DFT results

WMoS$_3$Se (space group Pmc2$_1$), two-dimensional (2D) nanosheet, 2 ML by rVV10 → cleavage energy 0.49 J/m²
Ba2V2Ni2As3P (space group C2) by r2SCAN meta-GGA → calculated band gap 0.00 eV
α-BaHfP$_2$O$_8$, As$_{P}$, on 1 of 6 sublattice sites by HISS → calculated widest gap near the Fermi level 7.751 eV, calculated gap between filled and empty levels 7.751 eV
In$_7$AlAs$_5$Sb$_3$ (space group Pm), Te$_{As}$ (site 1 of 5), on 1 of 10 sublattice sites by MACE-MPA-0+D3(BJ) (machine-learned potential) → substitution energy 0.17 eV